DFT-PBEsol gives CaIrTa (P4/nmm) a bulk modulus K of 89 GPa.

SevenNet-0 (machine-learned potential) gives Cd5MgS4SeTe (Cm) a bulk modulus K of 46 GPa.

EAM (force field) gives Co4Pd3Pt (I4/mmm) a bulk modulus K of 212 GPa.

DFT-PBEsol gives C2HfV2 (Immm) a bulk modulus K of 215 GPa.

When BiVO4 (C2/c) is measured, the bulk modulus is 150 GPa. DFT-r2SCAN gives tetragonal zircon bismuth orthovanadate (I4_1/amd) a bulk modulus K of 125 GPa.

MACE-MPA-0 (machine-learned potential) predicts that AgBi3S6 (P-1) has a bulk modulus K of 39 GPa.

DFT-PBEsol predicts that ClO3ScSr2 (P4/nmm) has a bulk modulus K of 80 GPa.

DFT-PBEsol predicts that CoFe3Ni2 (P4/mmm) has a bulk modulus K of 194 GPa.

MACE-MPA-0 (machine-learned potential) gives AsAu5Y (P4/mmm) a bulk modulus K of 80 GPa.

PET-OMAD-S (machine-learned potential) gives AgBiSTe (R3m) a bulk modulus K of 58 GPa.

MACE-MPA-0 (machine-learned potential) gives As2LuO8Sc (I-4) a bulk modulus K of 153 GPa.

PET-OMat-S (machine-learned potential) predicts that AgAl2Ba (R-3m) has a bulk modulus K of 40 GPa.

MACE-MPA-0 (machine-learned potential) predicts that Mn2Nb3Ta (Fmm2) has a bulk modulus K of 191 GPa.

DFT-PBEsol gives Cd3Hg2MgSe2Te4 (P1) (remark: doubtful: it relaxed to a cell whose proportions differ from the given one's by over 8%) a bulk modulus K of 43 GPa.

SevenNet-l3i5 (machine-learned potential) gives C6Hf2Ta3V (P-3m1) a bulk modulus K of 300 GPa.

MACE-MPA-0 (machine-learned potential) gives C2HgO6Sr (R-3) a bulk modulus K of 71 GPa.

DFT-PBEsol predicts that NbTa3W4 (P4/mmm) has a bulk modulus K of 260 GPa.

PET-OMat-S (machine-learned potential) predicts that CoCu5 (Cmmm) has a bulk modulus K of 149 GPa.

PET-OMat-S (machine-learned potential) predicts that CuRh2Ti (P4/mmm) has a bulk modulus K of 191 GPa.

PET-OMat-S (machine-learned potential) predicts that Ti2IrN (R-3m) has a bulk modulus K of 231 GPa.

DFT-r2SCAN predicts that Ca2Mg4S5Te (C2/m) has a bulk modulus K of 66 GPa.

DFT-r2SCAN predicts that MgTe (magnesium telluride) (R3m) has a bulk modulus K of 38 GPa.

PET-MAD-S 1.6 (machine-learned potential) predicts that BaHgBiH (P4/nmm) has a bulk modulus K of 32 GPa.

DFT-PBEsol gives W2Ti2Ge3Si5 (P4mm) a bulk modulus K of 174 GPa.

PET-OMAD-S (machine-learned potential) predicts that AuLa2Si2Zn (P-6m2) has a bulk modulus K of 84 GPa.

DFT-HSE06 predicts that CuTa2 (Fmmm) has a bulk modulus K of 178 GPa.

DFT-HSE06 predicts that LaSnN (P4/nmm) has a bulk modulus K of 32 GPa.

DFT (LDA) predicts that AsMgPd2 (Fm-3m) has a bulk modulus K of 140 GPa.

DFT-PBEsol gives MgTaIr2 (Pmmm) a bulk modulus K of 206 GPa.

MACE-MPA-0 (machine-learned potential) predicts that Al2TaV (P4/mmm) has a bulk modulus K of 171 GPa.

DFT-PBEsol predicts that Co6NbTa (Fm-3m) has a bulk modulus K of 268 GPa.

PET-OMAD-S (machine-learned potential) predicts that C3Nb4V2 (P-3m1) (remark: doubtful: the cell is unstable against strain in DFT) has a bulk modulus K of 197 GPa.